First-principles data

At the transition-state theory on optB88-vdW//r2SCAN+rVV10 level, the reaction O-H* + HfCp2Cl2 → O-Hf(C5H5)Cl2* + CpH (HfCp2Cl2 = dichlorobis(cyclopentadienyl)hafnium) at a full inhibitor layer of acetic acid (bound by AcOH + OH* → C2H3O2* + H2O; 3.4 per nm²), less one molecule per cell, on amorphous SiO2 with 4.1 OH per nm² (1.45 nm² cell, gas at 10 Pa) (remark: not checked against measurements; one patch of a glass that a learned potential made; the slab has a lower form; with estimated vibrations) shows a log10 of the net rate per site in s⁻¹ at 150 °C, ignoring competing reactions of -8.7, a log10 of the net rate per site in s⁻¹ at 250 °C, ignoring competing reactions of -7.5 and a log10 of the net rate per site in s⁻¹ at 350 °C, ignoring competing reactions of -6.8.
According to transition-state theory on HSE06-D3(BJ)//r2SCAN+rVV10, the reaction [C4H12NSi]* + Ru(tmm)(CO)3 → [C4H12NSi]Ru(tmm)(CO)2* + CO (Ru(tmm)(CO)3 = tricarbonyl(trimethylenemethane)ruthenium) at a full inhibitor layer of bis(dimethylamino)dimethylsilane (bound by SiMe2(NMe2)2 + H* → SiC4H12N* + C2H7N; 2.0 per nm²), less one molecule per cell, on beta-Si3N4 (0001) with 6.0 OH and 6.0 NH groups per nm² (1.50 nm² supercell, gas pressure 10 Pa) (remark: not checked against measurements; an unconfirmed saddle; the slab has a lower form; with estimated vibrations) has a log10 of the net rate per site in s⁻¹ at 150 °C, ignoring competing reactions of -22.5, a log10 of the net rate per site in s⁻¹ at 250 °C, ignoring competing reactions of -18.4 and a log10 of the net rate per site in s⁻¹ at 350 °C, ignoring competing reactions of -15.6.